Calculations on BaPdSi2O6 in I4/mmm with r2SCAN+rVV10 yield a calculated density of 4.67 g/cm3 and a crystal binding energy relative to isolated atoms of 6.01 eV/atom.